Computed values

Within band alignment in G0W0 (on r²SCAN's bands), the (001) facet of ordered Cd$_{0.5}$Zn$_{0.5}$P$_2$ in C222$_1$ is found to have a G₀W₀ ionisation potential (IP) of 5.27 eV and a one-shot GW electron affinity at the most stable facet of 3.27 eV. The (100) facet of CsNbSBr$_4$ in C2 was studied in band alignment in G0W0 (on r²SCAN's bands), where its G₀W₀ ionisation potential (IP) equals 8.16 eV and its one-shot GW electron affinity at the most stable facet equals 4.79 eV. Within band alignment in G0W0 (on r²SCAN's bands), the (110) facet of Ba$_2$Sr$_2$O(O$_2$)$_3$ in P4/mmm (remark: the crystal distorts in a learned potential) is found to have a G₀W₀ ionisation potential (IP) of 4.61 eV and an electron affinity χ at the G_0W_0 level of 0.38 eV. The (001) surface of Ga3O4F in C2/m was studied in band alignment in G0W0 (on r²SCAN's bands), where its G₀W₀ ionisation potential (IP) equals 11.68 eV and its one-shot GW electron affinity at the most stable facet equals 6.85 eV. The (001) facet of SbO$_2$(NO$_3$) in P2$_1$/c was studied in band alignment in G0W0 (on r²SCAN's bands), where its G₀W₀ ionisation potential (IP) equals 10.36 eV and its one-shot GW electron affinity at the most stable facet equals 5.56 eV. Within band alignment in G0W0 (on r²SCAN's bands), the (100) facet of DyO(NO$_3$) in Aem2 (remark: 4f levels left out) is found to have a G₀W₀ ionisation potential (IP) of 9.65 eV and a one-shot GW electron affinity at the most stable facet of 3.72 eV. Within band alignment in G0W0 (on r²SCAN's bands), the (0001) surface of In3Ga4O9(AsO4) in R-3 is found to have a G₀W₀ ionisation potential (IP) of 11.03 eV and a one-shot GW electron affinity at the most stable facet of 7.71 eV. The (001) facet of LiTlBa$_2$Mg$_4$W$_2$O$_8$(PO$_4$)$_4$ in C2 was studied in G0W0 from r²SCAN, with the vacuum from r²SCAN, where its G₀W₀ ionisation potential (IP) equals 11.02 eV and its electron affinity χ at the G_0W_0 level equals 6.30 eV. The (11$\bar{1}$) facet of ordered Cs$_{0.5}$Na$_{0.5}$AlTeS in C2/c (against: water) was studied in band alignment in G0W0 (on r²SCAN's bands) (remark: a learned potential puts a cut that couldn't be used 0.18 J/m² lower), where its G₀W₀ ionisation potential (IP) equals 6.19 eV, its electron affinity χ at the G_0W_0 level equals 2.36 eV, its G0W0 driving force for photocatalytic hydrogen evolution at pH 7 equals 1.66 eV, its hole driving force for water oxidation (G0W0, pH 7) equals 0.93 eV and its lesser of the water reduction and oxidation margins at pH 7 from G_0W_0 band edges of the most stable face equals 0.93 eV. The (010) facet of Na$_2$BiTaO$_6$ in P2$_1$/c was studied in band alignment in G0W0 (on r²SCAN's bands), where its G₀W₀ ionisation potential (IP) equals 7.65 eV and its one-shot GW electron affinity at the most stable facet equals 4.59 eV. Within band alignment in G0W0 (on r²SCAN's bands), the (0001) facet of Li$_2$TiCl$_6$ in R$\bar{3}$ is found to have a G₀W₀ ionisation potential (IP) of 9.57 eV and an electron affinity χ at the G_0W_0 level of 5.15 eV. Within band alignment in G0W0 (on r²SCAN's bands), the (11-1) surface of K2TiSeS2 in C2/c (remark: about 0.6 eV more on a face of like energy; the crystal distorts in a learned potential) is found to have a G₀W₀ ionisation potential (IP) of 5.43 eV and a one-shot GW electron affinity at the most stable facet of 2.92 eV. Within band alignment in G0W0 (on r²SCAN's bands), the (0001) surface of BaZn3O4 in P3121 is found to have a G₀W₀ ionisation potential (IP) of 5.34 eV and an electron affinity χ at the G_0W_0 level of 1.85 eV. Within band alignment in G0W0 (on r²SCAN's bands), the (001) facet of In$_5$O$_5$(OH)Cl$_4$ in P2$_1$/m is found to have a G₀W₀ ionisation potential (IP) of 8.80 eV and a one-shot GW electron affinity at the most stable facet of 4.52 eV. The (001) facet of RbPb$_2$I$_4$Br in I4/mcm (against: water) was studied in band alignment in G0W0 (on r²SCAN's bands) (remark: about 0.9 eV more on a face of like energy; the crystal distorts in a learned potential), where its G₀W₀ ionisation potential (IP) equals 6.30 eV, its electron affinity χ at the G_0W_0 level equals 2.57 eV and its hole driving force for water oxidation (G0W0, pH 7) equals 1.04 eV. Within band alignment in G0W0 (on r²SCAN's bands), the (010) facet of Bi$_2$OF$_4$ in Cmcm is found to have a G₀W₀ ionisation potential (IP) of 9.30 eV and a one-shot GW electron affinity at the most stable facet of 4.67 eV.